DFT results

We ran B3LYP-D4/C-PCM with 12 explicit outer waters on [Cu(C5HF6O2)(H2O)4]⁺ in aqueous solution (octahedral, doublet, ligand bound by 2 carbonyl O; ligand, in any protonation state: hexafluoroacetylacetonate) and found that its mean interatomic distance from Cu to the ligand's carbonyl O is 1.986 angstrom, its ⟨r(Cu–OH2)⟩ is 2.202 angstrom, its nHB donated to outer-shell waters is 8 and its count of accepted hydrogen bonds from outer-sphere water is 2.